Simulation summary

Q: What does rev-vdW-DF2 give for a single Mg adatom on Si(111), with one CH3 on each top Si atom (remark: the same calculation in r2SCAN+rVV10 missed its lab check on metal adatoms)?
A: The adsorption energy from the free atom, in one structure with a surface group's bond to H opened is 0.305 eV.